CoNiSi4 (R-3m)
functional: DFT (r2SCAN)
electron occupation of the 3d subshell per cobalt atom: 8.1
DOS-weighted average of E − EF over occupied Co 3d states: -2.61 eV
electron occupation of the 3d subshell per nickel atom: 8.9
DOS-weighted average of E − EF over occupied Ni 3d states: -3.53 eV
electron occupation of the 3p subshell per silicon atom: 2.8
DOS-weighted average of E − EF over occupied Si 3p states: -4.94 eV

CuZnTe2 (R3m)
functional: r2SCAN+rVV10
elastic constant C11: 86.4 GPa
elastic constant C12: 45.8 GPa
elastic constant C13: 40.9 GPa
elastic constant C33: 91.8 GPa
elastic constant C44: 13.0 GPa
elastic constant C14: -5.9 GPa

Ga2Al (Cmmm)
functional: DFT (r2SCAN)
electron occupation of the 4s subshell per gallium atom: 1.2
DOS-weighted average of E − EF over occupied Ga 4s states: -5.45 eV
electron occupation of the 4p subshell per gallium atom: 1.9
DOS-weighted average of E − EF over occupied Ga 4p states: -4.55 eV
electron occupation of the 3p subshell per aluminum atom: 1.8
DOS-weighted average of E − EF over occupied Al 3p states: -4.91 eV

Cs3Cd2PuBr9 (P-3m1)
functional: r2SCAN+rVV10
magnitude of the spin contribution to the plutonium magnetic moment in the presence of SOC: 4.93 μ_B

HfZr12Bi3 (Pmmm)
functional: DFT (r2SCAN)
volume-normalised absorption cross-section of a small spherical particle in water over 400–700 nm: 16 μm²/μm³
volume-normalised absorption cross-section of a small spherical particle in water over 700–1350 nm: 5.1 μm²/μm³

Cu3AuZn2 (C2/c)
functional: DFT (r2SCAN)
hyperbolic spectral bandwidth Δ(ħω): 0.00 eV
interband ε2 averaged over 800–2500 nm: 26

HfTiC (P3m1)
functional: DFT (r2SCAN)
g(EF): 0.58 per eV per atom

Eu3P6O6N8 (P-3)
functional: DFT (r2SCAN)
enthalpy of formation: -1.74 eV atom⁻¹

Ti3Ir4Al (Pmma)
functional: DFT (r2SCAN)
lightness in the CIE L*a*b* color space: 78
redness (a*): 0.00
CIELAB b* (+ yellow, − blue): 0.00
C* value in CIELAB color space: 0.00

BaNiN (P4/mmm)
functional: DFT (r2SCAN)
unsigned quadrupole coupling constant (QCC) of Ni: 11.7 MHz
Ni NQR frequency ν_NQR (highest line): 5.84 MHz
principal component of the electric field gradient at the nitrogen site: -3.26 ×10²¹ V/m²
(Vxx − Vyy)/Vzz at the N site: 0.00
unsigned quadrupole coupling constant (QCC) of N: 1.61 MHz
N NQR frequency ν_NQR (highest line): 1.21 MHz

Pd3InAl2 (P4/mmm)
functional: DFT (r2SCAN)
Pd-4d N(EF) per eV per Pd atom: 0.16
In-5s N(EF) per eV per In atom: 0.069
In-5p N(EF) per eV per In atom: 0.27
Al-3p N(EF) per eV per Al atom: 0.24

LuTiGe (P4/nmm)
functional: DFT (r2SCAN)
Lu-5d N(EF) per eV per Lu atom: 0.54
Lu-4f N(EF) per eV per Lu atom: 0.002
Ti-3d N(EF) per eV per Ti atom: 0.51
Ge-4s N(EF) per eV per Ge atom: 0.006
Ge-4p N(EF) per eV per Ge atom: 0.091